First-principles data

the Cd₃GeO₅(001) surface in P2₁ was studied in r²SCAN, where its surface energy equals 0.95 J/m².
The (10-12) surface of PbGe2O6 in P-31m was studied in r²SCAN, where its surface energy equals 1.20 J/m².
Within r²SCAN, the ordered In₀.₈Ga₀.₂N(304̄) surface in P2₁ is found to have a surface energy of 1.57 J/m².
Within r²SCAN, the (101) surface of Ti3P in P42/n is found to have a surface energy of 2.11 J/m².
the ZnGa₂GeP₄(102) surface in I4̄2m was studied in r²SCAN, where its surface energy equals 0.92 J/m².
the TmNi₂RuBe₂(021) surface in Cmmm (ISPIN = 1) was studied in DFT-LDA, where its surface energy equals 2.66 J/m².
Within r²SCAN, the Na₃CuTa₄O₁₂(101̄) surface in Pm (remark: may be polar) is found to have a surface energy of 0.94 J/m².
Within r²SCAN, the (001) surface of Hf4Ga2N in P4/mmm is found to have a surface energy of 1.93 J/m².